Formula & Symmetry & System & Functional & Remark & Relative change in the (11-20) interplanar spacing [%] \\
\hline
δ-Pd2Al3 & - & +1.5% biaxial strain in the (11-20) plane & PBEsol & - & -1.243 \\
trigonal Mg2CdZn3Se6 & P3m1, No. 156 & +1% biaxial strain in the (11-20) plane & PBEsol & - & -0.935 \\
trigonal Ba3SrTa2O9 & P-3m1, No. 164 & +1.6% biaxial strain in the (11-20) plane & PBEsol & - & -1.052 \\
α-Si3N4 & - & +1% biaxial strain in the (11-20) plane & PBEsol & - & -0.661 \\
InGaAs2 & P3m1 & +1.5% biaxial strain in the (11-20) plane & PBEsol & - & -1.008 \\
rhombohedral YLu2ScO6 & R3, No. 146 & -0.5% biaxial strain in the (11-20) plane & r²SCAN & - & 0.312 \\
rhombohedral Ga5As3Sb2 & R3m, No. 160 & +3.6% biaxial strain in the (11-20) plane & PBEsol & - & -1.969 \\
Nb2InC MAX phase & P63/mmc, No. 194 & -0.75% biaxial strain in the (11-20) plane & r²SCAN & - & 0.487 \\
trigonal LiNbO3 & - & -3% biaxial strain in the (11-20) plane & PBEsol & - & 2.012 \\
hexagonal NbMo2CN2 & P-6m2, No. 187 & +1% biaxial strain in the (11-20) plane & PBEsol & - & -0.534 \\
trigonal CdZn5S5Se & P3m1, No. 156 & +2% biaxial strain in the (11-20) plane & PBE & - & -1.530 \\
TiSiC2 & P3m1 & +0.8% biaxial strain in the (11-20) plane & PBEsol & - & -0.595 \\
trigonal InGa3Al2As6 & P3m1, No. 156 & +0.5% biaxial strain in the (11-20) plane & r²SCAN & - & -0.288 \\
delafossite CuInO2 & R-3m, No. 166 & +2.25% biaxial strain in the (11-20) plane & PBEsol & - & -2.160 \\
hexagonal NiSe & P63/mmc & -2% biaxial strain in the (11-20) plane & LDA & - & 2.488 \\
trigonal Ta2TiC3 & P-3m1, No. 164 & -2.25% biaxial strain in the (11-20) plane & PBE & - & 1.344 \\
hexagonal Mg2CeCu9 & P63/mmc, No. 194 & -3% biaxial strain in the (11-20) plane & LDA & - & 3.022 \\
MnSe & P63/mmc & +2.4% biaxial strain in the (11-20) plane & PBEsol & not the ground state & -1.576 \\
trigonal Fe2Co3Ni & P3m1, No. 156 & +3% biaxial strain in the (11-20) plane & PBE & - & -2.156 \\
rhombohedral In2GaAlO6 & R3, No. 146 & +1.5% biaxial strain in the (11-20) plane & PBEsol & - & -1.266 \\
wurtzite ZnS & - & -1.2% biaxial strain in the (11-20) plane & PBE & - & 0.999 \\
hexagonal ScAuGe & P63mc, No. 186 & +3% biaxial strain in the (11-20) plane & r²SCAN & - & -2.730 \\
AuAg2In & P3m1 & +1.2% biaxial strain in the (11-20) plane & PBE & - & -2.127 \\
hexagonal HfTiN2 & P-6m2, No. 187 & -2% biaxial strain in the (11-20) plane & PBEsol & - & 1.130 \\